Computed values

Ge3TeSe2 (P-3m1) (temperature: 300) was studied in Boltzmann equation in r²SCAN+rVV10, where its r2SCAN+vdW average phonon linewidth-to-frequency ratio at 300 K equals 1.8 % and its coherence fraction κ_C/(κ_P + κ_C) at 300 K from r2SCAN BTE calculations equals 2.97 %.

InHg2AgSe4 (I-42m) (temperature: 300) was studied in Boltzmann equation in r²SCAN+rVV10, where its r2SCAN+vdW average phonon linewidth-to-frequency ratio at 300 K equals 9.7 %.

Ba4P2O (Pbca) (temperature: 300) was studied in Boltzmann equation in r²SCAN+rVV10, where its r2SCAN+vdW average phonon linewidth-to-frequency ratio at 300 K equals 50.3 %.

Within Boltzmann equation in r²SCAN+rVV10, HgAg2SiTe2Se2 (C2) is found to have a r2SCAN+vdW average phonon linewidth-to-frequency ratio at 300 K of 13.1 %.

Within Boltzmann equation in r²SCAN+rVV10, ZrSnSe4 (P2/m) (temperature: 300) is found to have a r2SCAN+vdW average phonon linewidth-to-frequency ratio at 300 K of 5.7 % and a coherence fraction κ_C/(κ_P + κ_C) at 300 K from r2SCAN BTE calculations of 7.00 %.

Within Boltzmann equation in r²SCAN+rVV10, TlRbCl4 (I41/a) (temperature: 300) is found to have a r2SCAN+vdW average phonon linewidth-to-frequency ratio at 300 K of 10.4 %.

HgP (R-3m) was studied in Boltzmann equation in r²SCAN+rVV10, where its r2SCAN+vdW average phonon linewidth-to-frequency ratio at 300 K equals 28.6 %.

SnCdAg2SeS3 (Cm) was studied in Boltzmann equation in r²SCAN+rVV10, where its r2SCAN+vdW average phonon linewidth-to-frequency ratio at 300 K equals 8.9 %.

Within Boltzmann equation in r²SCAN+D4, Sb4O5I2 (P21/c) is found to have a r2SCAN+vdW average phonon linewidth-to-frequency ratio at 300 K of 27.8 %.

Ag3Te2 (P-421m) was studied in Boltzmann equation in r²SCAN+rVV10, where its r2SCAN+vdW average phonon linewidth-to-frequency ratio at 300 K equals 8.5 %.

CdAg2SiTe2Se2 (C2) was studied in Boltzmann equation in r²SCAN+rVV10, where its r2SCAN+vdW average phonon linewidth-to-frequency ratio at 300 K equals 8.5 %.